Calculated properties

RPBE//rev-vdW-DF2 run on reaction Ti(N(CH3)2)2Cl2* + H* → Ti(N(CH3)2)Cl2* + HN(CH3)2* on Si-terminated C54-TiSi2(111) (remark: this method puts whole depositions too far uphill) finished: ΔE_rxn (species adsorbed separately) = -0.29 eV
r2SCAN+rVV10//rev-vdW-DF2 run on the reaction SiF3I* → SiF2I* + F* on Si-terminated hexagonal MoSi2(10-11) (remark: not checked against measurements) finished: ΔE_rxn (species adsorbed separately) = -0.64 eV
RPBE//rev-vdW-DF2 run on the reaction SiBr2Cl2* → SiBr2Cl* + Cl* on Si-terminated TiSi(210) (axes b < c < a) (remark: not checked against measurements) finished: ΔE_rxn (species adsorbed separately) = -1.40 eV
r2SCAN+rVV10//rev-vdW-DF2 run on the reaction CHOH* → HCO* + H* on Ru(10-15) (remark: not checked against measurements) finished: ΔE_rxn (species adsorbed separately) = -1.01 eV
rev-vdW-DF2 run on the reaction Al(CH3)2* + WOF4* → Al(CH3)2F* + WOF3* on W(110) (remark: this method puts whole depositions too far uphill; a bond is so stretched that an adsorbate may be little more than its pieces) finished: ΔE_rxn (species adsorbed separately) = -1.36 eV
optB88-vdW//rev-vdW-DF2 run on the reaction AlH2F* → AlHF* + H* on Mo(110) (remark: this method puts whole depositions too far uphill) finished: ΔE_rxn (species adsorbed separately) = -0.09 eV
ωB97M-V//r2SCAN+rVV10 with a CCSD(T) cluster correction run on otherwise H-covered Si(001)-2×1 under −1.5% in-plane strain, reaction Cl* + H* → HCl(g) (recombinative desorption) at the two atoms of one dimer (Si-Cl and Si-H), lateral cell area of 2.29 nm² (remark: not checked against measurements) finished: overall reaction energy, products separated = 3.06 eV, energy of reaction to the adsorbed products (desorption not included) = 2.82 eV, desorption energy E_des (gaseous product) = 0.24 eV
r2SCAN+rVV10//rev-vdW-DF2 run on the reaction CH2C(O)CHC(CH)O* → CH2C(O)CHCO* + CH* on Rh(111) (remark: not checked against measurements; the slab's lower magnetic state isn't used) finished: ΔE_rxn (species adsorbed separately) = -0.86 eV
HSE06-D3(BJ)//r2SCAN+rVV10 run on non-crystalline Si3N4 with 4.3 surface NH2 and 4.3 surface NH per square nanometer, reaction N-H* + HfCl4 → N-HfCl3* + HCl at a full inhibitor layer of acetylacetone (enol) (bound by Hacac + NH2* → C5H7O2* + NH3; 3.4 per nm²), less one molecule per cell,, slab cell with a surface area of 1.16 nm² (remark: not checked against measurements; its edge-sharing tetrahedra may be unusually reactive; one patch of a glass that a learned potential made; the separated products may be too high; the slab has a lower form) finished: reaction energy to the fully separated products, referenced to the separated reactants = 0.44 eV
r2SCAN+rVV10 run on alpha-cristobalite SiO2 (101) surface, single silanol coverage 4.9 /nm², reaction O-Hf(NEtMe)3* + AcOH → O-Hf(NEtMe)2(OAc)* + HNEtMe (co-reactant's ligand exchange; following O-H* + Hf(NEtMe)4 → O-Hf(NEtMe)3* + HNEtMe; the grafted Hf is bonded to one O and one OH of the surface), lateral cell area of 1.63 nm² (remark: not checked against measurements; other bonds change too) finished: reaction energy with both reactants and products at infinite separation = -1.97 eV, energy of reaction from isolated reactants to adsorbed products, before any product desorbs = -1.71 eV
r2SCAN+rVV10//rev-vdW-DF2 run on elementary step CH3N(CH)CH2* → CH3N(CH)CH* + H* at the Al/Rh-terminated (110) surface of RhAl (remark: not checked against measurements) finished: ΔE_rxn (species adsorbed separately) = 0.26 eV
rev-vdW-DF2 run on the reaction C2H5* + O* → C2H4* + OH* on Ir(111) (remark: not checked against measurements) finished: ΔE_rxn (species adsorbed separately) = -0.06 eV
r2SCAN+rVV10 run on H-covered Si(001)-2×1, with its top two layers of Ge, reaction H* + H* → H2(g) (recombinative desorption; both atoms leave one Ge atom) with both atoms from the first of two neighbouring top atoms that aren't dimerised (GeH-H and GeH-H), lateral cell area of 2.36 nm² (remark: not checked against measurements) finished: overall reaction energy, products separated = 0.85 eV, energy of reaction to the adsorbed products (desorption not included) = 1.07 eV
ωB97M-V//r2SCAN+rVV10 run on amorphous HfO2 with 6.7 OH per nm², reaction OH* + BuCCH → C6H9* + H2O (BuCCH = 1-hexyne), 1.19 nm² cell (remark: not checked against measurements; one patch of a glass that a learned potential made) finished: ΔE_rxn (separated reactants → adsorbed products) = -0.43 eV, reaction energy to the fully separated products, referenced to the separated reactants = 0.50 eV, desorption energy E_des of the gas-phase product = 0.93 eV
HSE06-D3(BJ)//r2SCAN+rVV10 with a ωB97M-V cluster correction run on H-terminated Ge(100)-(2×1) (one H per dimer atom), etch step (*Ge)GeF3 + HF(g) → *GeH + GeF4(g) (HF breaking the last Ge-Ge back bond; once the site has reacted with 2 HF), 1.28 nm² slab model (remark: not checked against measurements; may include the relief of strain in an etched pit) finished: E_rxn (non-interacting products minus non-interacting reactants) = 0.44 eV, ΔE_rxn from isolated reactants to adsorbed products (before desorption) = 0.59 eV, desorption energy E_des of the volatile product = -0.14 eV
rev-vdW-DF2 run on CCHCHCHC* → CHCHC* + CHC* on Si-terminated Mo3Si(110) (remark: not checked against measurements) finished: ΔE_rxn (species adsorbed separately) = -0.06 eV
optB88-vdW//r2SCAN+rVV10 run on O-terminated TiN(111) with 1 ML O on the sites of the next N layer and H on 1/3 of the O atoms, reaction OH* + H2 → H* + H2O, slab cell with a surface area of 0.93 nm² (remark: not checked against measurements) finished: ΔE_rxn (separated reactants → adsorbed products) = 1.00 eV, reaction energy to the fully separated products, referenced to the separated reactants = 1.62 eV, desorption energy E_des of the gas-phase product = 0.62 eV
optB88-vdW//rev-vdW-DF2 run on MoCl5* decomposition to MoCl4* + Cl* over Mo/N-terminated β-Mo2N(001) (remark: this method puts whole depositions too far uphill) finished: ΔE_rxn (species adsorbed separately) = -1.06 eV
r2SCAN+rVV10 run on OH-terminated hexagonal La2O3(0001) at a coverage of 10.0 OH nm⁻², reaction BuSH → SBu* + H* (by S-H scission; BuSH = butanethiol), slab cell with a surface area of 1.20 nm² (remark: not checked against measurements; the slab has a lower form; the surface has many forms, and lower ones may exist) finished: ΔE_rxn (separated reactants → adsorbed products) = -1.28 eV
RPBE//rev-vdW-DF2 run on surface decomposition of CH2CNH* to CH2CN* + H* on the Al termination of RuAl(100) (remark: not checked against measurements) finished: ΔE_rxn (species adsorbed separately) = 0.26 eV
r2SCAN+rVV10//rev-vdW-DF2 run on the reaction CCCHCO* → CHCC* + CO* on Co(0001) (remark: not checked against measurements; its magnetic state may differ from rev-vdW-DF2's) finished: ΔE_rxn (species adsorbed separately) = -0.25 eV
rev-vdW-DF2 run on elementary step AlH(CH3)2* → Al(CH3)2* + H* at the Al/Ir-terminated (110) surface of IrAl (remark: this method puts whole depositions too far uphill; a bond is so stretched that an adsorbate may be little more than its pieces) finished: ΔE_rxn (species adsorbed separately) = -0.04 eV
rev-vdW-DF2 run on surface reaction cyclo[CH(SiI)CHCHCHCH](ads) → Cp(ads) + SiI(ads) on δ-Ni2Si(100) with Ni termination (b < a < c setting) (remark: not checked against measurements; a bond is so stretched that an adsorbate may be little more than its pieces) finished: ΔE_rxn (species adsorbed separately) = -0.04 eV
rev-vdW-DF2 run on the reaction SiF3I* → SiF2I* + F* on Si-terminated NiSi2(111) (remark: not checked against measurements) finished: ΔE_rxn (species adsorbed separately) = -0.71 eV